Simulation summary

VASP (PBEsol with hybrid band edges) run on GaAs with 40% AlAs, doped with 10^15.5 cm⁻³ C, grown at 550 °C with anion share 0.42 finished: log10 of the holes per cm³ = 15.50, acceptor level = 0.0386 eV, supersaturation = 0.571 eV
r²SCAN+rVV10 run on BaSrPt2 [Pmmn] finished: net magnetic moment = 0.00 μB/atom
DFT-r2SCAN run on Ra5Sc4O11 [Pc], no spin finished: volume = 17.7 Å³/atom
DFT-r2SCAN run on SrCs2H4 [I4/mmm] finished: net magnetic moment = 0.00 μB/atom